With r2SCAN molecular dynamics, we obtain for one impact of a neutral 50 eV Ar atom on amorphous SiO2 with 1.4 free OH groups per nm² (incident at 75° from the normal, on a line that passes 1.09 Å from O 0.7 Å below the top and 0.87 Å from Si 1.7 Å below the top, slab at 0 K, depths below the host's highest atom, negative above it) (remark: the total energy wasn't well conserved; one trajectory, not a mean; a learned potential made the glass) a kinetic energy carried by the projectile 25.9 fs into the trajectory of 50.00 eV, a kinetic energy carried by the projectile 30.1 fs into the trajectory of 49.92 eV, a kinetic energy carried by the projectile 55.2 fs into the trajectory of 50.00 eV, a kinetic energy carried by the projectile 80.3 fs into the trajectory of 50.06 eV, a kinetic energy carried by the projectile 102.3 fs into the trajectory of 23.71 eV and a kinetic energy carried by the projectile 139 fs into the trajectory of 24.55 eV. With r2SCAN molecular dynamics, we obtain for one impact of a neutral 50 eV Ar atom on pristine (-111) facet of m-HfO2 (incident at 75° from the normal, on a line that passes 0.52 Å from O at the top and 1.84 Å from Hf 0.9 Å below the top, slab at 0 K, depths below the host's highest atom, negative above it) (remark: one trajectory, not a mean) a kinetic energy carried by the projectile 25.9 fs into the trajectory of 50.08 eV, a kinetic energy carried by the projectile 30.1 fs into the trajectory of 50.07 eV, a kinetic energy carried by the projectile 46.9 fs into the trajectory of 48.46 eV, a kinetic energy carried by the projectile 57.9 fs into the trajectory of 28.26 eV, a kinetic energy carried by the projectile 61.3 fs into the trajectory of 22.65 eV and a kinetic energy carried by the projectile 86.9 fs into the trajectory of 21.05 eV.